DFT results

| crystal | space group | system | functional | VBM depth below vacuum [eV] |
|---|---|---|---|---|
| orthorhombic VSnO<sub>4</sub> | Cmmm | (100)-oriented surface, 6.5 Å film | PBEsol | 6.52 |
| monoclinic Nb<sub>2</sub>S<sub>5</sub> | C2 | (100)-oriented surface, 7.8 Å film | PBE | 6.35 |